DFT results

bare W(110) versus hydroxylated wurtzite ZnO(0001), with 5.6 bridging OH per nm², initial uptake of tetrakis(dimethylamido)hafnium after the inhibitor (dimethylamino)trimethylsilane (100 Pa; a full layer wherever it stays), precursor at 10 Pa by transition-state theory on rev-vdW-DF2//r2SCAN+rVV10 (no better than guessing on published processes) (remark: this method missed its lab check on sticking probabilities; first steps on ideal surfaces, not a film's selectivity; this approach missed its lab check on selectivity; uptake on W(110) may be too high) → log10 uptake rate on W(110) minus log10 uptake rate on ZnO at 350 °C -13.3